DFT results

TASK run on interstitial O near the interface of amorphous HfO2 on amorphous SiO2, 1.8 Å into the amorphous HfO2 from interface 2, bonded to 4 Hf at charge +2, bonded to 2 Hf + 1 Si at charge -2 (remark: one site in one model; a metastable level in HSE06; includes a wider rearrangement of the stack; the defect moves or rebonds away from this site; not converged with the cell's size; the same calculation in HSE06 missed its lab check) finished: thermodynamic transition level ε(+2/+1) relative to the valence band maximum of amorphous HfO₂ = 0.70 eV, thermodynamic transition level ε(+1/0) relative to the valence band maximum of amorphous HfO₂ = 0.31 eV, thermodynamic transition level ε(0/-1) relative to the valence band maximum of amorphous HfO₂ = 0.85 eV